Computed values

Mg2Au2Ga [Immm, no. 71], under biaxial strain of +1% in the (010) plane / r2SCAN meta-GGA / electronic density of states near the Fermi level (within about 0.2 eV): 0.267 states/eV per atom / strain energy: 1.309 meV atom⁻¹ / direction-averaged in-plane stress σip (positive for tension): 1.103 GPa
MoInO4 [P-3m1, no. 164] / r2SCAN meta-GGA / atomic volume: 18 Å^3/atom
bis(methylammonium) hexafluorosilicate [C2/c, no. 15] / DD-RSH-CAM / computed bandgap energy: 13.7 eV
NbPt2 [Immm, no. 71] / HSE06 hybrid DFT / computed bandgap energy: 0.0 eV
Ba2SrTi3O9 [Cm, no. 8], shear strain of +4.5% between the [001] and [100] directions / PET-OMat-S+D3(BJ) (machine-learned potential) / strain energy: 5.936 meV atom⁻¹ / stress in shear: 3.933 GPa
RuCo4Ni [Amm2, no. 38] / SevenNet-l3i5 (machine-learned potential) / Hill shear modulus: 79.33 GPa / E_Hill: 211.2 GPa / VRH Poisson's ratio: 0.331 / longitudinal wave velocity of the polycrystalline aggregate: 5.669 km/s / transverse acoustic velocity vT in polycrystalline form: 2.849 km/s / θD from the mean sound velocity: 425.2 K
CrSO4 [C2/c, no. 15] / DFT (PBEsol) / mass density: 2.945 g/cc / mean nearest-neighbour (NN) spacing: 1.570 Å / unit-cell parameter a: 7.866 Å / b-axis length: 5.539 Å / length of lattice vector c: 7.724 Å / ∠(a, c) of the conventional cell: 97.08 °
Ag4In3 [I4/mmm, no. 139] / MACE-MPA-0 (machine-learned potential) / atomic volume: 21 Å^3/atom
RuAl3 [P63/mmc], +1% biaxial strain in the (11-20) plane / DFT (PBEsol) / electronic density of states near the Fermi level (within about 0.2 eV): 0.258 states/eV per atom / strain energy: 2.473 meV atom⁻¹ / direction-averaged in-plane stress σip (positive for tension): 2.638 GPa
Sc2In2P3F3 [C2], +1.5% uniaxial strain along [010] / GW (G0W0@PBE) / computed minimum direct band gap: 1.415 eV
Rh2Cu7 [P-31m, no. 162] / DFT (PBEsol) / atomic volume: 12 Å^3/atom
Sc6O6SeS2 [P-31m, no. 162] / r2SCAN meta-GGA / mass density: 4.057 g/cc / mean nearest-neighbour (NN) spacing: 2.231 Å / unit-cell parameter a: 6.162 Å / length of lattice vector c: 6.334 Å / mean distance between the scandium site and the 4 closest atoms: 2.127 Å
La4WAs2Te [P2/m, no. 10] / HSE06 hybrid DFT (remark: without LO-TO splitting) / highest optical phonon frequency at Γ: 175 1/cm
CePd2Al3In5 [Cm, no. 8] / HSE06 hybrid DFT / net magnetization: 0.1 μB per atom
Sr3Sb2O8 [R-3m, no. 166], under biaxial strain of -1% in the (0001) plane / HSE06 hybrid DFT / computed bandgap energy: 4.5 eV
CS14 [R-3m, no. 166] / mBEEF / average electron effective mass: 0.67 m₀
Ti3VO8 [Immm, no. 71], under biaxial strain of -1.5% in the (100) plane / HSE06 hybrid DFT / net magnetization: 0.1 μB per atom
La2Pd4In3Si [P-4m2, no. 115] / HISS (remark: doubtful) / electronic density of states near the Fermi level (within about 0.2 eV): 0.458 states/eV per atom
BiAlB2O6 [C2, no. 5] / DFT-LDA / average electron effective mass: 0.84 m₀
LaRhSiP [P4/nmm, no. 129] / PET-OMat-S (machine-learned potential) / atomic volume: 20 Å^3/atom
AuInS2 [Pna21] / MS2 (remark: doubtful: it includes the strain energy of another functional's geometry) / E_f: -0.3 eV per atom
Rh6ZnPt [Cmmm, no. 65] / DFT (PBEsol) / lowest zone-center optical phonon frequency (negative if imaginary): 116.2 1/cm
Cd4S3Se [Pm] / PBEsol+D3(BJ) (remark: doubtful: it includes the strain energy of another functional's geometry) / ΔE vs. Pmn21 order: 2.407 meV atom⁻¹
PdNiIn4 [P4/mmm] / PET-OMat-S (machine-learned potential) / lowest zone-center optical phonon frequency (negative if imaginary): 77.44 1/cm
LaPtGa2 [Cmcm] / DFT (PBEsol) / electronic density of states near the Fermi level (within about 0.2 eV): 0.660 states/eV per atom
LuGeSi [Cmcm, no. 63] / WC / computed bandgap energy: 0.0 eV
NbTiMoSe6 [P3m1, no. 156] / rVV10 / E_f: -0.8 eV per atom
CaFeSb2O6 [R3, no. 146] / OFR2 / largest on-site spin moment: 3.602 μ_B
face-centered cubic argon, at a pressure of 1.5 GPa / r2SCAN meta-GGA / computed minimum direct band gap: 9.734 eV; vs expt.: Ar (fcc, Fm-3m) at ambient pressure: band gap 14.2 eV
Cs2NiH4 [I4/mmm, no. 139] / HSE06 hybrid DFT (remark: doubtful: it includes the strain energy of another functional's geometry) / E_f: -0.3 eV per atom
MnAuF6 [R-3, no. 148] / HSE06 hybrid DFT / largest on-site spin moment: 2.945 μ_B
LiNbIrIn [F-43m, no. 216] / vdW-DF-C09 / average electron effective mass: 0.30 m₀